First-principles data

| formula | system | functional | mean anion displacement between the two polarization states, relative to the cations [Å] | average effective charge carried by an anion during switching [e] |
|---|---|---|---|---|
| polar o-Hf0.5Zr0.5O2 with 6.25% of the cations replaced by Mg and 3.12% of the O sites left vacant as compensation | (111) layer under equibiaxial strain of +2%, one Hf15Zr15Mg2O62 special quasi-random cell, domain-wall-free switching with interchange of spacer and polar sublayers | r²SCAN+rVV10 | 0.451 | -1.98 |